[HSE06] rhombohedral Zr3Hf2C2N3 (R3m, #160) (remark: doubtful): density of states within about 0.4 eV of the Fermi energy = 0.172 states/eV per atom
[r2SCAN+D3(BJ)-ATM] triclinic Ga5In3P2As6 (P1, #1), substitutional Zn impurity at the In site (site 3 of 3), 1/6 substitution: substitutional energy = 0.43 eV
[PBEsol] BaAuBiSe3 (P21/m), (100) surface, 8.4 Å film: surface energy γ = 0.44 J m-2
[PBEsol] rhombohedral tetrapotassium cadmium hexachloride (K4CdCl6) (R-3c, #167): lattice parameter along the a axis = 11.98 Å, unit-cell parameter c = 14.79 Å [experiment: a = 12.105, c = 14.909 Å (K4CdCl6 type)]
[PBEsol] monoclinic Ga5InSb6 (P2, #3), substitutional Sn impurity at the Ga site (site 2 of 3), 1/10 substitution (remark: doubtful): substitutional energy = 0.64 eV
[HSE06] Hg3Zn5S8 (Pm), neutral S vacancy (site 2 of 8), 32-atom cell, from the pure elements (remark: doubtful: it includes the strain energy of another functional's geometry): E_form = 1.19 eV
[PBEsol] tetragonal Ni3YSi3 (I4/mmm, #139), substitutional Cu impurity at the Ni site (5-fold site), 1/12 substitution: density of states within about 0.4 eV of the Fermi energy = 0.378 states/eV per atom
[HSE06+D3] monoclinic Ga2In2Bi2Se9 (C2/m, #12): density ρ = 6.446 g/cm^3, mean distance to the closest neighbouring atom = 2.610 Å, lattice parameter along the a axis = 20.48 Å, lattice parameter b = 3.945 Å, unit-cell parameter c = 9.909 Å, β angle of the conventional unit cell = 105.4 deg
[r2SCAN] Ga2Al5As4Sb3 (R3m), neutral Al vacancy (site 4 of 5), 42-atom cell: mean outward displacement of first-shell atoms from the defect site = -0.007 Å, largest displacement of a host atom = 0.119 Å
[r2SCAN] monoclinic Pd2La3Ge4 (C2/m, #12): theoretical E_gap = 0.00 eV
[PBEsol] tetragonal SnRaLi2Se4 (I-42m, #121): frequency of the lowest Γ-point optical mode (negative values denote imaginary frequencies) = 52.67 cm-1, ⟨ε∞⟩ = 6.010, long-wavelength index of refraction (isotropic average) = 2.451
[LC-ωPBE] tetragonal silver gallium disulfide, substitutional Y impurity at the Ag site, 1/16 substitution (remark: doubtful: a hybrid seldom loses a moment, so this one has probably kept a false state from its start): theoretical widest DOS gap near the Fermi level EF = 4.004 eV, cell spin magnetic moment = 0.000 μB, largest on-site spin moment = 0.000 μB [experiment: undoped AgGaS2 (I-42d): band gap 2.73 eV]